We ran rev-vdW-DF2 on TiCpCl adsorbed on Si-terminated C54-TiSi2(111) precovered with 8.8 Si per nm² (surface cell area 1.36 nm²) and found that its shortest bond from adsorbate Ti to surface Si is 2.72 Å, its longest Ti-C bond length within the adsorbate is 2.38 Å, its C-C bond length within the adsorbate is 1.42 Å and its Ti-Cl bond length within the adsorbate is 2.35 Å.